DFT results

One CO molecule in amorphous Si4O5N2 was studied in rev-vdW-DF2 on r2SCAN+rVV10 geometries (remark: not checked against measurements; a learned potential made the glass; for the intact gas, which may also react with the glass), where its median activation energy of permeability for 5 model cells (peak of the lowest-barrier path across the glass, gas-phase reference) equals 1.60 eV.

Within rev-vdW-DF2 on r2SCAN+rVV10 geometries, one NH3 molecule in SiO₂ glass of ordinary density modelled by the bond-switching method (diffusion bottleneck of a single cell, in an Si7O7 ring, centered 1.94 Å from the closest atom of the guest-free glass, closest contact d(H–O) = 1.79 Å) (remark: not checked against measurements; the glass is a bond-switching model) is found to have a permeation activation energy EP (maximum along the most favorable pathway through the glass, measured from the free gas) of 0.36 eV and an overall diffusion barrier along the optimal minimum-energy path (MEP) through the glass, referenced to the lowest-energy site of 1.09 eV.

One CO2 molecule in Si₂₇C₁₈O₄₅H₅₄ model of organosilicate glass (SiCOH) with a methyl-to-silicon ratio of 2:3 was studied in rev-vdW-DF2 on r2SCAN+rVV10 geometries (remark: not checked against measurements; the glass is a bond-switching model; in some cells one of the path's saddles is unconfirmed, so the barrier may be too low, or a lower path may be missing, or what the saddle joins is unconfirmed, or the top is approximate, as no saddle converged), where its median activation energy of permeability for 5 model cells (peak of the lowest-barrier path across the glass, gas-phase reference) equals 0.12 eV and its median diffusion barrier over 5 cells (highest point on the lowest-barrier path through the glass, relative to the lowest-energy site) equals 0.40 eV.

One Cl2 molecule in methyl-terminated OSG (SiCOH) with Me/Si ≈ 0.33 (Si₃₀C₁₀O₅₅H₃₀ cell) (at the bottleneck of one cell, in a ring of 13 Si and 13 O atoms, centered 1.66 Å from the nearest atom of the unperturbed glass, shortest contact Cl–H 2.61 Å) was studied in r2SCAN on r2SCAN+rVV10 geometries (remark: not checked against measurements; the glass is a bond-switching model; a lower path may be missing), where its permeation activation energy EP (maximum along the most favorable pathway through the glass, measured from the free gas) equals 1.05 eV and its overall diffusion barrier along the optimal minimum-energy path (MEP) through the glass, referenced to the lowest-energy site equals 1.22 eV.

One CH4 molecule in H-free amorphous silicon oxycarbide with 9 at.% C (Si₄₂C₁₀O₆₄ model) was studied in r2SCAN+rVV10 (remark: not checked against measurements; the glass is a bond-switching model), where its median activation energy of permeability for 5 model cells (peak of the lowest-barrier path across the glass, gas-phase reference) equals 1.18 eV, its ZPE-corrected Ea for permeation (energy maximum on the lowest-barrier route through the amorphous solid, relative to the free gaseous permeant, median of 5 cells) equals 1.32 eV, its median diffusion barrier over 5 cells (highest point on the lowest-barrier path through the glass, relative to the lowest-energy site) equals 1.55 eV and its zero-point-corrected migration barrier (maximum along the most favorable pathway through the glass, referenced to the deepest site, median of 5 simulation cells) equals 1.65 eV.

Within r2SCAN+rVV10, one H2O molecule in amorphous hydrogenated silicon with 10 at.% hydrogen content (simulated as H₁₂Si₁₀₈) (at the migration bottleneck of one glass model, centred 0.65 Å from the nearest atom before gas insertion, tightest contact 1.57 Å from guest H to host H) (remark: not checked against measurements; a learned potential made the glass; for the intact gas, which may also react with the glass; what the saddle joins is unconfirmed) is found to have a permeation activation energy EP (maximum along the most favorable pathway through the glass, measured from the free gas) of 1.35 eV, an overall diffusion barrier along the optimal minimum-energy path (MEP) through the glass, referenced to the lowest-energy site of 1.56 eV and a change in the permeation barrier due to zero-point motion of 0.06 eV.

One Xe atom in hydrogenated silicon nitride glass (SiN:H, H atomic fraction 20%) represented by Si₄₄N₆₂H₂₆ (at the bottleneck of one cell, in a ring of 7 Si and 7 N atoms, centered 1.71 Å from the nearest atom of the unperturbed glass, shortest contact Xe–H 2.51 Å) was studied in r2SCAN on r2SCAN+rVV10 geometries (remark: not checked against measurements; the glass is a bond-switching model; bonds of the glass change), where its permeation activation energy EP (maximum along the most favorable pathway through the glass, measured from the free gas) equals 6.42 eV and its overall diffusion barrier along the optimal minimum-energy path (MEP) through the glass, referenced to the lowest-energy site equals 4.62 eV.

One N2 molecule in phosphosilicate glass with one P to eight Si (modelled as Si32P4O74) (at one cell's bottleneck, in a ring of 9 Si, 1 P and 10 O atoms, centred 2.15 Å from the nearest atom of the undisturbed glass, closest contact N to O 2.56 Å) was studied in rev-vdW-DF2 on r2SCAN+rVV10 geometries (remark: not checked against measurements; the glass is a bond-switching model), where its permeation activation energy EP (maximum along the most favorable pathway through the glass, measured from the free gas) equals 0.98 eV and its overall diffusion barrier along the optimal minimum-energy path (MEP) through the glass, referenced to the lowest-energy site equals 1.09 eV.

Within PBE0-D3(BJ) on r2SCAN+rVV10 geometries, one Kr atom in Si₂₈B₆P₄O₇₅ model of BPSG with three B and two P for every 14 Si (at one cell's limiting aperture, a ring window of 5 Si, 2 B and 7 O atoms, centered 2.01 Å from the closest atom of the undeformed glass, nearest contact Kr–O 2.63 Å) (remark: not checked against measurements; the glass is a bond-switching model; bonds of the glass change; counted from a lower form of the glass) is found to have a permeation activation energy EP (maximum along the most favorable pathway through the glass, measured from the free gas) of 2.21 eV and an overall diffusion barrier along the optimal minimum-energy path (MEP) through the glass, referenced to the lowest-energy site of 2.40 eV.

One CO2 molecule in amorphous SiOCN with 11% H (modelled as Si40O40N18C10H14) was studied in PBE0-D3(BJ) on r2SCAN+rVV10 geometries (remark: not checked against measurements; the glass is a bond-switching model; for the intact gas, which may also react with the glass), where its median activation energy of permeability for 5 model cells (peak of the lowest-barrier path across the glass, gas-phase reference) equals 0.68 eV and its median diffusion barrier over 5 cells (highest point on the lowest-barrier path through the glass, relative to the lowest-energy site) equals 1.20 eV.

One He atom in Zr₂Al₂O₇ (amorphous) (bottleneck in one glass model, ring made of 2 Al, 2 Zr and 4 O atoms, centred 1.34 Å from the nearest unperturbed host atom, closest guest–host contact He–Al at 1.83 Å) was studied in r2SCAN+rVV10 (remark: not checked against measurements; a learned potential made the glass; bonds of the glass change), where its permeation activation energy EP (maximum along the most favorable pathway through the glass, measured from the free gas) equals 1.88 eV, its overall diffusion barrier along the optimal minimum-energy path (MEP) through the glass, referenced to the lowest-energy site equals 1.68 eV and its change in the permeation barrier due to zero-point motion equals 0.09 eV.

One Ar atom in ZrO₂ (amorphous) was studied in r2SCAN on r2SCAN+rVV10 geometries (remark: not checked against measurements; a learned potential made the glass; in some cells a lower path may be missing, or what the saddle joins is unconfirmed, or the barrier is only a lower bound for its path), where its median activation energy of permeability for 5 model cells (peak of the lowest-barrier path across the glass, gas-phase reference) equals 5.60 eV and its median diffusion barrier over 5 cells (highest point on the lowest-barrier path through the glass, relative to the lowest-energy site) equals 4.00 eV.